Crystal	Space group	Method	Result
intermetallic Ti2Ni3Al	P4/mmm	r²SCAN	absorptive part of the interband relative permittivity at 3 eV 18; absorptive part of the interband relative permittivity at 5 eV 8.3
La2Ir4GaSi3 (lanthanum iridium gallium silicide)	P-4m2	r²SCAN	bulk resistivity times mean free path along the axis where the product is largest 27.2 ×10⁻¹⁶ Ω m²
ErIr3B2 (erbium iridium boride)	P6/mmm	r²SCAN	density of states at the Fermi level with spin-orbit coupling 0.32 per eV per atom
Ce2Ni3ZnSi4 (cerium nickel zinc silicide)	P-4m2	r²SCAN	Ni–Si nearest-neighbor distance 2.32 angstrom; Zn–Si nearest-neighbor distance 2.43 angstrom; Ce–Si nearest-neighbor distance 3.07 angstrom
intermetallic Pd2Au2Zn3	C2/m	r²SCAN	Bader volume averaged over Pd sites 17.3 Å3; Bader volume averaged over Au sites 21.3 Å3; Bader volume averaged over Zn sites 11.5 Å3
Rb2UBr4Cl2	C2/m	r2SCAN+U	volume per atom 35.1 A^3/atom
Ba2AgO4 (barium silver oxide)	I4/mmm	r²SCAN	calculated Eg 0.00 eV
intermetallic Zr3Co2CuAl3	P-62m	r²SCAN	Al 3p orbital occupancy per atom 2.5; normalized first moment of the occupied Al 3p projected density of states about EF -2.94 eV